| compound | space group | system | functional | result |
|---|---|---|---|---|
| ytterbium disilicate (Yb2Si2O7) | C2/m, No. 12 | N at the O position (N_O) (site 1 of 3), 7.14% N | DFT (LDA) | density of states N(E) averaged over approximately E_F ± 0.4 eV 0.243 states/eV per atom |
| C2 Hf3 N3 Ti2 | R-3m, No. 166 | neutral C vacancy (V_C), 40-atom cell, from the pure elements | DFT-r2SCAN | energy of formation 1.7 eV |